With BEEF-vdW, we obtain for BaRuCoO6 (P-31m) a density of states within about 0.4 eV of the Fermi energy of 0.564 states/eV per atom, a near-E<sub>F</sub> spin polarization of -29.17 % and a largest on-site spin moment of 1.074 μB.
With HSE06, we obtain for orthorhombic CeNiAlGa<sub>3</sub> (Cmcm) a density of states within about 0.4 eV of the Fermi energy of 0.602 states/eV per atom.
With PBEsol, we obtain for W2Cu5Pt7Pd2 (I-42m) a density of states within about 0.4 eV of the Fermi energy of 0.616 states/eV per atom.
With r2SCAN, we obtain for Ni7Ge4 (Imm2) a density of states within about 0.4 eV of the Fermi energy of 0.500 states/eV per atom.
With r2SCAN, we obtain for orthorhombic TaV<sub>3</sub>Au<sub>8</sub> (Immm) a density of states within about 0.4 eV of the Fermi energy of 0.659 states/eV per atom, a near-E<sub>F</sub> spin polarization of 21.48 % and a largest on-site spin moment of 2.416 μB.
Calculations on orthorhombic MnBBiO (Pmc2<sub>1</sub>) with PBEsol yield a density of states within about 0.4 eV of the Fermi energy of 0.434 states/eV per atom and a largest on-site spin moment of 3.407 μB.
With mBEEF, we obtain for TaNbNi2Si2 (Pmn21) (at 16 GPa) a density of states within about 0.4 eV of the Fermi energy of 0.531 states/eV per atom.
With AM05, we obtain for orthorhombic PbCdSn<sub>2</sub>Te<sub>4</sub> (Imma) a density of states within about 0.4 eV of the Fermi energy of 0.225 states/eV per atom.
With v2-sregTM, we obtain for trigonal SnSi<sub>4</sub>C (P3m1) ((0001)-plane biaxial strain: -1%) a density of states within about 0.4 eV of the Fermi energy of 0.225 states/eV per atom.
With r2SCAN, we obtain for monoclinic Rh<sub>6</sub>PdCu (C2/m) ((001)-plane biaxial strain: -0.75%) a density of states within about 0.4 eV of the Fermi energy of 1.272 states/eV per atom, a strain-induced change in total energy of 1.976 meV/atom and an average of the two in-plane principal stresses (tension taken as positive) of -3.204 GPa.
With PBEsol, we obtain for trigonal NiHf (P31m) a density of states within about 0.4 eV of the Fermi energy of 0.924 states/eV per atom.
With PBEsol, we obtain for tetragonal Fe<sub>2</sub>Pt<sub>5</sub>Zn (I4/mmm) (ferromagnetic) a density of states within about 0.4 eV of the Fermi energy of 0.764 states/eV per atom, a near-E<sub>F</sub> spin polarization of -7.03 % and a largest on-site spin moment of 2.887 μB.
With r2SCAN, we obtain for monoclinic La<sub>4</sub>PdAuSn<sub>8</sub> (Cm) a density of states within about 0.4 eV of the Fermi energy of 0.341 states/eV per atom.
With r2SCAN, we obtain for orthorhombic Hf<sub>3</sub>ZrRu<sub>4</sub> (Pmmm) a density of states within about 0.4 eV of the Fermi energy of 0.253 states/eV per atom.
With HSEsol, we obtain for tetragonal V<sub>2</sub>FeIr<sub>9</sub> (P4/mmm) (remark: not the ground state) a density of states within about 0.4 eV of the Fermi energy of 0.438 states/eV per atom, a near-E<sub>F</sub> spin polarization of 18.55 % and a largest on-site spin moment of 3.710 μB.
With r2SCAN, we obtain for rhombohedral Sc<sub>3</sub>Ti<sub>5</sub>C<sub>8</sub> (R-3m) a density of states within about 0.4 eV of the Fermi energy of 0.360 states/eV per atom.
With HSE06, we obtain for hexagonal La<sub>2</sub>Pt<sub>8</sub>NiPd (P6/mmm) ((10-10)-plane biaxial strain: +2%) a density of states within about 0.4 eV of the Fermi energy of 0.546 states/eV per atom.
Calculations on tetragonal MnFe<sub>2</sub>PtNi<sub>2</sub> (P4mm) ((001)-plane biaxial strain: -1%) with PBEsol (remark: doubtful) yield a density of states within about 0.4 eV of the Fermi energy of 1.014 states/eV per atom, a largest on-site spin moment of 2.800 μB, a strain-induced change in total energy of 1.848 meV/atom and an average of the two in-plane principal stresses (tension taken as positive) of -0.777 GPa.
With WC, we obtain for TiNb3Co8 (P3m1) a density of states within about 0.4 eV of the Fermi energy of 1.459 states/eV per atom, a near-E<sub>F</sub> spin polarization of -4.62 % and a largest on-site spin moment of 0.409 μB.
Calculations on tetragonal Rh<sub>3</sub>Ni<sub>3</sub>Cu<sub>2</sub>Al<sub>8</sub> (P4/mmm) with r2SCAN yield a density of states within about 0.4 eV of the Fermi energy of 0.364 states/eV per atom, a Hill shear modulus of 84.75 GPa, a VRH-averaged elastic modulus E of 219.5 GPa, an elastic constant C<sub>11</sub> of 314.8 GPa, an elastic constant C<sub>12</sub> of 73.07 GPa and an elastic constant C<sub>13</sub> of 148.0 GPa.
Calculations on tetragonal Au<sub>12</sub>Zn<sub>3</sub>Sn (P4/mmm) with LDA yield a density of states within about 0.4 eV of the Fermi energy of 0.337 states/eV per atom.
Calculations on InSb (Cmcm) (-1% biaxial strain in the (010) plane) with LDA yield a density of states within about 0.4 eV of the Fermi energy of 0.405 states/eV per atom.
Calculations on NbVTi2O8 (C222) (on the lattice of NbWTi2O8) with LAK yield a density of states within about 0.4 eV of the Fermi energy of 0.202 states/eV per atom, a near-E<sub>F</sub> spin polarization of 97.30 % and a largest on-site spin moment of 1.696 μB.
Calculations on monoclinic Ba<sub>4</sub>Au<sub>2</sub>O (P2<sub>1</sub>/m) with PBEsol yield a density of states within about 0.4 eV of the Fermi energy of 0.658 states/eV per atom.
With SOGGA, we obtain for triclinic C10H12Cl2AgN4O2 (P-1) (at 1.5 GPa) (remark: doubtful: the average over energy may be far from the value at the Fermi level itself, and can even change the other way) a density of states within about 0.4 eV of the Fermi energy of 0.087 states/eV per atom.
Calculations on monoclinic Ni<sub>4</sub>Co<sub>4</sub>Si<sub>3</sub>Ge (Pm) with r2SCAN yield a density of states within about 0.4 eV of the Fermi energy of 0.769 states/eV per atom.
Calculations on tetragonal FeNi<sub>9</sub>Cu<sub>2</sub> (P4/mmm) (+2.4% [001] uniaxial strain) with BLYP yield a density of states within about 0.4 eV of the Fermi energy of 1.147 states/eV per atom, a near-E<sub>F</sub> spin polarization of -54.95 % and a largest on-site spin moment of 2.785 μB.
With r2SCAN+rVV10, we obtain for monoclinic La<sub>4</sub>IrO<sub>7</sub> (C2/m) (under an applied pressure of 8 GPa) a density of states within about 0.4 eV of the Fermi energy of 0.206 states/eV per atom.
Calculations on Ga5Al3N5As3 (Pm) with r2SCAN yield a density of states within about 0.4 eV of the Fermi energy of 0.115 states/eV per atom.
With LDA, we obtain for orthorhombic Fe<sub>2</sub>TlS<sub>3</sub> (Cmcm) a density of states within about 0.4 eV of the Fermi energy of 0.584 states/eV per atom.
Calculations on tetragonal Co<sub>6</sub>BSnPb (P4<sub>2</sub>/mmc) with r2SCAN yield a density of states within about 0.4 eV of the Fermi energy of 0.888 states/eV per atom, a near-E<sub>F</sub> spin polarization of -53.66 % and a largest on-site spin moment of 1.401 μB.
With PBEsol, we obtain for orthorhombic Ni<sub>5</sub>Al<sub>6</sub> (Immm) a density of states within about 0.4 eV of the Fermi energy of 0.404 states/eV per atom, a Hill shear modulus of 78.03 GPa, a VRH-averaged elastic modulus E of 200.5 GPa, a Poisson's ratio ν<sub>H</sub> in the Hill approximation of 0.285, a polycrystalline longitudinal sound velocity of 6.865 km/s and a shear sound speed (polycrystalline) of 3.765 km/s.